Calculated properties

ωB97X-D3(BJ) gives the product complex (PC) for the ligand exchange Rh(CH2CHCH2)(CO)2(g) + SiCl(CH3)3(g) → RhCl(CO)2(g) + Si(CH2CHCH2)(CH3)3(g) (singlet state) a Si–C distance (bond formed in the reaction) of 1.90 Å and a Mayer bond order (MBO) of the Si–C bond created during the reaction of 0.99.